{"compound": "near-interface O dangling bond back-bonded to two Hf for amorphous HfO2 on monolayer WS2", "system": "1.2 Å from interface 1 on the amorphous HfO2 side", "method": "TASK", "remark": "one site in one model; shallow levels aren't counted", "stable charge state across the band gap of monolayer WS2 [e]": -1}